formula & case & functional & remark & result \\
\hline
amorphous In-Ga-Zn oxide (In:Ga:Zn = 2:2:1) & interstitial H (charge 0; as H on metal; nearest metals Zn at 2.0 Å, Zn at 2.1 Å, Ga at 2.8 Å, Zn at 2.9 Å and Ga at 3.0 Å) & r2SCAN & not checked against measurements; a learned potential made the glass; this form is never the stable one in HSE06 & rms width of the whole ESR spectrum from In, Ga and H hyperfine coupling 21.0 mT; rms EPR linewidth ΔB$_{rms}$ (whole pattern, In, Ga and H hyperfine structure, top-contributing nucleus left out) 1.7 mT; spin PR (fraction of the ~170-atom supercell) 0.024 \\
amorphous In-Zn-O with In:Zn = 1:2 & interstitial H (charge 0; as H on metal; nearest metals Zn at 1.7 Å, Zn at 1.8 Å, Zn at 2.5 Å, Zn at 3.1 Å and In at 3.3 Å) & r2SCAN & not checked against measurements; a learned potential made the glass; the structure isn't a minimum in HSE06; this form is never the stable one in HSE06 & rms width of the whole ESR spectrum from In, Ga and H hyperfine coupling 10.3 mT; rms EPR linewidth ΔB$_{rms}$ (whole pattern, In, Ga and H hyperfine structure, top-contributing nucleus left out) 8.7 mT; spin PR (fraction of the ~160-atom supercell) 0.102 \\
a-InGaZnO$_4$ (cooling rate 3 K/ps) & interstitial H (charge 0; as H on metal; nearest metals Zn at 1.7 Å, In at 2.4 Å, Ga at 2.5 Å, Ga at 2.6 Å and In at 3.0 Å) & HSE06 on r2SCAN geometries & not checked against measurements; a learned potential made the glass; this form is never the stable one in HSE06 & rms width of the whole ESR spectrum from In, Ga and H hyperfine coupling 22.6 mT; rms EPR linewidth ΔB$_{rms}$ (whole pattern, In, Ga and H hyperfine structure, top-contributing nucleus left out) 13.3 mT; spin PR (fraction of the ~170-atom supercell) 0.029 \\
amorphous InGaZnO_x (In/Ga/Zn molar ratio 5/1/6) & O vacancy (charge +1; the missing O was bonded to 2 In and 2 Zn; nearest metals In at 2.0 Å, Zn at 2.0 Å, In at 2.5 Å, Zn at 2.7 Å and Zn at 3.1 Å) & HSE06 on r2SCAN geometries & not checked against measurements; a learned potential made the glass; it may ionize in a larger cell; this form is never the stable one in HSE06 & rms width of the whole ESR spectrum from In, Ga and H hyperfine coupling 345.8 mT; rms EPR linewidth ΔB$_{rms}$ (whole pattern, In, Ga and H hyperfine structure, top-contributing nucleus left out) 67.2 mT; spin PR (fraction of the ~160-atom supercell) 0.067 \\